Calculated properties

| crystal | space group | method | remark | formation energy [eV/atom] |
|---|---|---|---|---|
| Ti-Rh-Pt compound Ti3RhPt2 | #123 | HSE06 | doubtful: it includes the strain energy of another functional's geometry | -0.94 |